First-principles data

At the a mean-field microkinetic model on rev-vdW-DF2 (worse than guessing on published processes) level, thermal atomic layer deposition of Ir on Ir(111) from Ir(CH$_2$CHCH$_2$)$_3$ and H$_2$, with Ir(CH$_2$CHCH$_2$)$_3$ dosed first (doses: 10 Pa for 2 s then 100 Pa for 10 s, with 5 s purges) (remark: this model missed its lab check; the precursor already loosens a ligand as it lands; the model has no sink for the precursor's carbon, so any that stays limits growth; unlimited, CVD-like growth from an endless supply of gas, with solid C favoured) shows a net Ir growth per cycle (400 °C) of 1.5 atoms/nm². At the a mean-field microkinetic model on optB88-vdW//rev-vdW-DF2 (worse than guessing on published processes) level, thermal ALD of IrSi on Si-terminated IrSi(011) (b < a < c setting) using IrCl3 followed by SiH4 (doses: 10 Pa for 2 s then 100 Pa for 10 s, with 5 s purges) (remark: this model missed its lab check; growth from the precursor alone may be false; some by-products' volatility is assumed; saturation is unsure, as dense layers rebuild the surface; self-limited growth, off the film's composition; the amount may depend on the film's assumed reach) shows a net Ir growth per cycle (200 °C) of 5.2 atoms/nm² and a net Si growth per cycle (200 °C) of 8.6 atoms/nm².